Computed values

## NbWS3Te in Pm, neutral W vacancy, 36-atom cell, from the pure elements
mBEEF results
remark: doubtful: it includes the strain energy of another functional's geometry
energy of formation: 3.91 eV

## AuSn3Te4 in R3m, neutral Te-on-Au antisite, 32-atom cell, from the pure elements
HSE06 results
remark: doubtful: it includes the strain energy of another functional's geometry
energy of formation: 0.36 eV

## CaScPt2Ga2 in P-3m1, neutral Sc-on-Pt antisite, 36-atom cell, from the pure elements
r2SCAN+SOC results
remark: doubtful: it includes the strain energy of another functional's geometry
energy of formation: 2.61 eV

## triclinic Mo$_2$TlO$_2$Cl$_7$ in P$\bar{1}$, No. 2, neutral Tl-on-Mo antisite defect (5-fold site), relative to the pure elements, supercell of 24 atoms
HSE06 results
remark: doubtful: it includes the strain energy of another functional's geometry
energy of formation: 6.23 eV

## tetragonal Sr$_2$Pt$_4$Ga$_3$Sb (strontium platinum gallium antimonide) in P$\bar{4}$m2, No. 115, neutral Sb-on-Ga antisite defect (4-fold site), relative to the pure elements, supercell of 30 atoms
SOGGA results
remark: doubtful: it includes the strain energy of another functional's geometry
energy of formation: 0.29 eV

## monoclinic GeBiSbTe4 in P2, neutral Sb antisite on the Bi site (Sb_Bi) (site 1 of 2), vs. pure elements, 28 atoms/cell
PBEsol results
energy of formation: 0.17 eV

## Nb4VSi3 in C2/c, neutral Si vacancy (next to 8 Nb and 2 V), 32-atom cell, from the pure elements
PET-OMat-S (machine-learned potential) results
energy of formation: 3.98 eV

## monoclinic LiYW$_2$O$_8$ (lithium yttrium tungsten oxide) in P2/c, No. 13, neutral Li monovacancy, relative to the pure elements, supercell of 48 atoms
PBEsol results
energy of formation: 5.53 eV

## Cd4Sn5GeO16 in P-1, neutral Ge interstitial, 26-atom cell, from the pure elements
r2SCAN results
energy of formation: 1.26 eV

## rhombohedral Zr$_2$Nb$_2$C$_3$ (zirconium niobium carbide) in R$\bar{3}$m, No. 166, neutral Zr monovacancy, relative to the pure elements, supercell of 28 atoms
r2SCAN results
energy of formation: 3.70 eV

## CaP2O4H4 in C2/c, neutral P vacancy, 44-atom cell, from the pure elements
rVV10 results
energy of formation: 2.26 eV

## tetragonal intermetallic SrCa$_2$Pd$_2$ in P4/mbm, No. 127, neutral Pd monovacancy, relative to the pure elements, supercell of 30 atoms
r2SCAN results
energy of formation: 1.46 eV

## trigonal Zr$_6$ZnSb$_2$ (zirconium zinc antimonide) in P31m, No. 157, neutral H interstitial, relative to the pure elements, supercell of 27 atoms
PET-MAD-S 1.6 (machine-learned potential) results
energy of formation: -0.75 eV

## rhombohedral intermetallic AgCu$_2$Al$_4$ in R$\bar{3}$m, No. 166, neutral Ag monovacancy, relative to the pure elements, supercell of 28 atoms
MS-B86bl results
remark: doubtful: it includes the strain energy of another functional's geometry
energy of formation: 0.84 eV

## tetragonal intermetallic ScHfCo$_2$ in P4/mmm, No. 123, neutral Hf-on-Co antisite defect, relative to the pure elements, supercell of 32 atoms
r2SCAN results
energy of formation: 3.06 eV

## tetragonal intermetallic W$_2$Mo$_5$ in I4/mmm, No. 139, neutral W-on-Mo antisite defect (next to 8 Mo), supercell size: 35 atoms, chemical potential limit: Mo-rich
PBEsol results
energy of formation: 0.02 eV

## orthorhombic ordered Cs$_2$AuAs$_{0.5}$Sb$_{0.5}$ in Amm2, No. 38, neutral Au-on-Sb antisite defect, relative to the pure elements, supercell of 32 atoms
HSE06 results
energy of formation: 2.06 eV

## trigonal TiTa$_4$NbC$_6$ (titanium tantalum niobium carbide) in P3m1, No. 156, neutral Ta monovacancy (site 3 of 4), relative to the pure elements, supercell of 48 atoms
r2SCAN+rVV10 results
energy of formation: 4.05 eV

## TiAu2Sn in P4/mmm, neutral Ti-on-Sn antisite, 32-atom cell, from the pure elements
HSE06 results
remark: doubtful: it includes the strain energy of another functional's geometry
energy of formation: -0.13 eV

## trigonal Ga$_2$Hf$_8$C$_3$N$_3$ in P$\bar{3}$m1, No. 164, neutral Ga-on-C antisite defect (site 1 of 2), relative to the pure elements, supercell of 48 atoms
PBEsol results
energy of formation: 4.52 eV

## cubic intermetallic ScRhNiZn in F$\bar{4}$3m, No. 216, neutral Zn-on-Sc antisite defect, relative to the pure elements, supercell of 32 atoms
r2SCAN+rVV10 results
energy of formation: 0.86 eV

## monoclinic CuBi$_3$O$_6$ (copper bismuth oxide) in P2/m, No. 10, neutral Cu monovacancy, relative to the pure elements, supercell of 40 atoms
PET-MAD-S 1.6 (machine-learned potential) results
energy of formation: 2.84 eV

## orthorhombic Cd$_6$S$_5$Se in C222, No. 21, neutral Cd monovacancy (next to 4 S), relative to the pure elements, supercell of 24 atoms
r2SCAN results
energy of formation: 4.49 eV

## LaY2In in I-4m2, neutral In vacancy, 36-atom cell, from the pure elements
HSE06 results
remark: doubtful: it includes the strain energy of another functional's geometry
energy of formation: 3.16 eV